r2SCAN+D4 run on CdHgZn3Te5 in R3m finished: electron band mass = 0.08 m_e
DFT (r2SCAN) run on MgBe3C4N8 in I222 finished: electron band mass = 0.68 m_e